DFT results

cubic MgCr2O4 in Fd-3m, cubic by MACE-MPA-0 (machine-learned potential) (remark: not the ground state) → shear modulus (Hill average) 60.36 GPa, Young's modulus (Hill average) 161.0 GPa, elastic constant C11 219.0 GPa, elastic constant C12 132.4 GPa, elastic constant C44 75.40 GPa
orthorhombic HfSi2O6 in C222, orthorhombic, P = 12 GPa by DFT-PBEsol → calculated smallest direct gap 4.213 eV